Calculated properties

| compound | symmetry | case | observed | theory | remark | result |
|---|---|---|---|---|---|---|
| trigonal Ta$_6$C$_2$N | P312, no. 149 | - | - | PBE | - | density 15.06 g/cc; mean NN distance 2.176 Å; unit-cell edge length a 5.380 Å; length of lattice vector c 4.943 Å; average distance from N to its 6 nearest neighbors 2.174 Å; average distance from C to its 6 nearest neighbors 2.182 Å |
| LiH2N | C2 | neutral Li vacancy (14-fold site), 32-atom cell | - | r2SCAN | - | net μ$_{spin}$ per cell 1 μ_B; largest local spin magnetic moment μ$_{spin}$ 0.210 μ_B |
| MnCoSi | Pnma | (010) surface, 7.1 Å film | - | LDA | - | mean NN distance 2.276 Å; slab thickness between the outermost nuclei 5.651 Å; minimum nearest-neighbour distance 2.181 Å |
| orthorhombic ordered Ge$_{0.5}$Si$_{0.5}$O$_2$ | Cmmm, no. 65 | (010) surface, 12.3 Å slab | - | HSE06@PBE | - | theoretical lowest direct bandgap 4.273 eV |
| monoclinic Cd$_3$ZnS$_2$Se$_2$ | Cm, no. 8 | - | - | HSE06 | - | theoretical lowest direct bandgap 2.045 eV |
| α-MoO$_3$ | Pnma, no. 62 | free-standing 2D crystal, 2L | MoO3 (Pnma): electron affinity = 6.4 eV | vdW-DF2 | - | electron affinity 7.01 eV |
| monoclinic MgSiO$_3$ | C2/m, no. 12 | - | MgSiO3 (enstatite, Pbca): band gap = 8.8 eV (300 K, normal-incidence specular reflectance) | HSE06 | - | theoretical maximum gap around the Fermi energy 6.487 eV; theoretical E$_{gap}$ (HOMO-LUMO) 6.487 eV |
| rhombohedral Fe$_3$Ni$_3$O$_8$ | R$\bar{3}$m, no. 166 | - | - | CHGNet 0.3.0 (machine-learned potential) | - | average volume per atom 10.8 Å^3/atom |
| rhombohedral ScInAlGaO$_6$ | R3, no. 146 | - | - | PBEsol | - | average volume per atom 10.4 Å^3/atom |
| rhombohedral Ta$_2$Nb$_2$C$_3$ | R3m, no. 160 | neutral vacancy on the Ta sublattice (VTa) (3-fold site), relative to the pure elements, supercell of 28 atoms | - | BLYP | doubtful: it includes the strain energy of another functional's geometry | formation enthalpy 3.25 eV |
| monoclinic Cd$_3$Se$_2$S | Cc, no. 9 | - | - | optB88-vdW | doubtful: it includes the strain energy of another functional's geometry | E$_f$ -0.63 eV/atom |
| L12 Fe$_3$Ni | - | (111) surface, 6.2 Å slab | - | PBEsol | - | magnetic moment per atom 2.20 Bohr magnetons per atom |
| orthorhombic GeS | - | - | formation enthalpy = -69 kJ/mol (orthorhombic) | optB88-vdW | doubtful: it includes the strain energy of another functional's geometry | E$_f$ -0.45 eV/atom |
| orthorhombic ordered Ge$_{0.4}$Si$_{0.6}$ | Imm2, no. 44 | neutral vacancy on the Si sublattice (VSi) (site 5 of 6), 30-atom host supercell | - | PBEsol | - | average outward relaxation of the first-neighbor shell around the defect -0.234 Å; maximum change in position of a host atom 0.248 Å |
| monoclinic YAl$_5$N$_6$ | C2/m, no. 12 | - | - | r2SCAN | - | density 4.552 g/cc; mean NN distance 2.033 Å; unit-cell edge length a 15.48 Å; b-axis lattice constant 2.973 Å; length of lattice vector c 5.177 Å; ∠(a, c) of the conventional cell 109.5 degrees |
| orthorhombic MnZnF$_2$Cl$_2$ | Cmmm, no. 65 | - | - | PBEsol | - | effective mass of electrons 0.62 m0 |
| tetragonal WSi2 | I4/mmm | neutral Si-on-W antisite, 27-atom cell | - | PBE | - | DOS within ~0.4 eV of E$_F$ 0.221 states/eV per atom |
| monoclinic TiNbCu$_2$ | P2/m, no. 10 | (100) surface, 9.6 Å slab | - | LDA | - | DOS within ~0.2 eV of E$_F$ 1.103 states/eV per atom |
| PdInSn2 | P-3m1 | (11-20) surface, 4.5 Å film | - | PBE | - | DOS within ~0.2 eV of E$_F$ 0.519 states/eV per atom |
| trigonal MgGeN$_2$ | P3m1, no. 156 | (11$\bar{2}$0) surface, 6.4 Å slab | - | r2SCAN | - | surface formation energy 1.26 J/m2 |
| tetragonal CsRbSe | P4/nmm, no. 129 | (100) surface, 8.6 Å slab | - | PW91 | - | valence band maximum below the vacuum level 2.73 eV |
| orthorhombic TaW$_3$S$_8$ | Pmm2, no. 25 | neutral vacancy on the S sublattice (VS) (site 4 of 4), 24-atom host supercell | - | GFN1-xTB (tight binding) | - | DOS within ~0.4 eV of E$_F$ 0.125 states/eV per atom |
| monoclinic Te$_2$S | C2, no. 5 | - | - | PBE+D3(BJ) | - | average distance from S to its 2 nearest neighbors 2.560 Å; average distance from Te to its 2 nearest neighbors 2.721 Å |
| CdI$_2$ | - | S replacing I (SI) in a sheet, biaxial strain ε$_∥$ = +1%, S doping level 4.17% | - | LDA | - | net μ$_{spin}$ per cell 1 μ_B; largest local spin magnetic moment μ$_{spin}$ 0.685 μ_B |